DFT results

ωB97M(2)//ωB97M-V run on the gas-phase reaction SnCl2 + H2O → SnCl(OH) + HCl (remark: not checked against measurements; the saddle lies below the separated products; the barrier from the reactants' complex may be much higher) finished: HTS − ΣH(separated reactants) at 298 K, one step = 23.5 kJ mol⁻¹
r²SCAN-D4//PBE0-D3(BJ) run on gas-phase reaction SiF3(StBu) → SiF3(SH) + Me2C=CH2 (remark: not checked against measurements) finished: ΔH‡ (298 K), one step = 158.7 kJ mol⁻¹
ωB97M(2)//PBE0-D3(BJ) run on gas-phase reaction CoCl2(tmeda) + SiH4 → CoHCl(tmeda) + SiH3Cl, tmeda: tetramethylethylenediamine (remark: not checked against measurements; oxidative addition wasn't searched) finished: HTS − ΣH(separated reactants) at 298 K, one step = 113.6 kJ mol⁻¹
ωB97M-V//ωB97X-D3(BJ) run on gas-phase addition Nb((CH3)3CN)(N(CH3)2)3 + H2 → NbH((CH3)3CNH)(N(CH3)2)3 (remark: not checked against measurements) finished: 298 K activation enthalpy for the singlet channel measured from the separated-reactant asymptote = 132.3 kJ mol⁻¹
r²SCAN-D4//PBE0-D3(BJ) run on the gas-phase reaction HfMe4 + NH3 → HfMe3(NH2) + CH4 (remark: not checked against measurements; the barrier from the reactants' complex may be much higher) finished: HTS − ΣH(separated reactants) at 298 K, one step = 23.8 kJ mol⁻¹
PBE0-D3(BJ)//ωB97X-D3(BJ) run on the gas-phase abstraction TiI4 + CH3 → TiI3 + CH3I (remark: the same calculation in ωB97M-V missed its lab check on activation energies) finished: ΔH‡(298 K) relative to separated reactants on the doublet surface = 20.4 kJ mol⁻¹
PW6B95-D3(BJ)//ωB97X-D3(BJ) run on gas-phase protolysis Pt(MeCp)(CH3)3 + HCl → Pt(CH3)3Cl + MeCpH, MeCpH: 1-methylcyclopentadiene (remark: the same calculation in ωB97M-V missed its lab check on activation energies; a lower saddle may exist) finished: 298 K activation enthalpy for the singlet channel measured from the separated-reactant asymptote = 64.7 kJ mol⁻¹
PBE0-D3(BJ) run on gas-phase reaction IrHF2 → IrF + HF (remark: not checked against measurements; the saddle lies below the separated products) finished: ΔH‡ (298 K), one step = 150.6 kJ mol⁻¹, STS − S_reactants at 298 K and 1 bar, single step = 4 J/(mol K)
CCSD(T)//PBE0-D3(BJ) run on gas-phase reaction P(NEtMe)3 → PH(NEtMe)2 + MeN=CHMe (remark: not checked against measurements) finished: ΔH‡ (298 K), one step = 268.9 kJ mol⁻¹
PW6B95-D3(BJ)//ωB97X-D3(BJ) run on gas-phase reaction Si(CH3)3(OCH3) + Si(OH)(OSiH3)3 → Si(OH)(CH3)3 + Si(OCH3)(OSiH3)3, second reactant: a molecular model of a lone silanol; surface modeled: silica (remark: not checked against measurements; part of the path wasn't followed, so the barrier may be higher) finished: 298 K activation enthalpy for the singlet channel measured from the separated-reactant asymptote = 60.9 kJ mol⁻¹
ωB97M-V//PBE0-D3(BJ) run on the gas-phase reaction Ag(NMe2) → AgH + MeN=CH2 (remark: not checked against measurements) finished: ΔH‡ (298 K), one step = 138.6 kJ mol⁻¹, one-step activation free energy at 298 K and 1 bar = 136 kJ mol⁻¹, one-step activation free energy at 500 K and 1 bar = 135 kJ mol⁻¹, one-step activation free energy at 700 K and 1 bar = 135 kJ mol⁻¹
PW6B95-D3(BJ)//ωB97X-D3(BJ) run on formation of SiCl(CH₃)₂(N(CH₃)₂) and SiH₃CH₃ from SiCl(CH₃)₃ and SiH₃N(CH₃)₂ by gas-phase ligand exchange (remark: not checked against measurements) finished: 298 K activation enthalpy for the singlet channel measured from the separated-reactant asymptote = 166.3 kJ mol⁻¹